Computed values

crystal, symmetry, system, theory, remark, density of states within about 0.4 eV of the Fermi level [states/eV per atom]
SnTiZr, P31m, "neutral Ti-site vacancy, 27-atom host supercell", optB88-vdW, -, 0.981
SrPt2O6, P-31m, "neutral Pt vacancy, 27-atom cell", SG4, -, 0.864
W3TaS4Se4, Pm, -, optB88-vdW, -, 0.286
ordered Sn0.6Ge0.3Si0.1, Cm, "neutral Sn-site vacancy (site 2 of 6), 30-atom host supercell", BLYP, -, 0.270
ZrNi2Si2, P4/nmm, "W substituting for Zr, 1 in 8", GGA-PBEsol, -, 0.485
Zr3CN, R3m, -, HISS, "doubtful: the average over energy may be far from the value at the Fermi level itself, and can even change the other way", 0.416
Ti7WSi5Ge3, Pm, -, r²SCAN, -, 0.554
ordered Hf1.5Zr1.5C2N, P-3m1, -, GGA-PBEsol, -, 0.195